Simulation summary

Cu4 Ni1 Pt5 (P4/mmm, no. 123) was studied in PET-OMat-S (machine-learned potential), where its ΔEf equals -0.1 eV/atom.

Mn2 Te6 Ti1 (C2/m, no. 12) was studied in TM (remark: doubtful: it includes the strain energy of another functional's geometry), where its ΔEf equals -0.4 eV/atom.

CaZr2Mo (P4/mmm) was studied in RPA@r²SCAN, where its ΔEf equals 0.2 eV/atom.

Pt3 Rh2 Zn3 (C222, no. 21) was studied in OFR2 (remark: doubtful: it includes the strain energy of another functional's geometry), where its ΔEf equals -0.3 eV/atom.

Cu1 Ni3 Ru4 (P2/m, no. 10) was studied in DFT-LDA, where its ΔEf equals 0.2 eV/atom.

Within DFT (PBEsol), Al5 Cr2 Ta1 Ti1 (Cm, no. 8) is found to have a ΔEf of -0.1 eV/atom.

Within r2SCAN meta-GGA, As3 P1 Si4 Ta2 V2 (I4mm, no. 107) is found to have a ΔEf of -0.5 eV/atom.

Lu4Co2NiZn (R-3m) was studied in r2SCAN meta-GGA, where its ΔEf equals -0.2 eV/atom.

Within HSE06 hybrid DFT, Mg3ZnAl2P2N8 (P1) is found to have a ΔEf of -1.0 eV/atom.

Within DFT (PBEsol), Al2 Cu1 Ir2 Ti1 (P4mm, no. 99) is found to have a ΔEf of -0.4 eV/atom.

Within r2SCAN meta-GGA, Ag1 In1 Se2 (Amm2, no. 38) is found to have a ΔEf of -0.4 eV/atom. In the lab, Ag1 In1 Se2 (I-42d) shows a formation enthalpy of -0.6265 eV/atom.

gamma''-NbNi3 (I4/mmm) was studied in RPA@PBEsol (remark: doubtful: it includes the strain energy of another functional's geometry), where its ΔEf equals -0.3 eV/atom. As measured, NbNi3 (δ) has a formation enthalpy of -130 kJ/mol.